Formula & Case & Method & Remark & Isotropic Fe-57 hyperfine coupling of the atom with the most spin (charge state 0) [MHz] \\
\hline
Fe on In's site near the interface of amorphous HfO2 on amorphous In3GaZn2O8 & 0.7 Å into the amorphous In3GaZn2O8 from interface 2, at a site bonded to 6 O & hybrid DFT (HSE06) & one site in one model; this method missed its lab check & -22.9 \\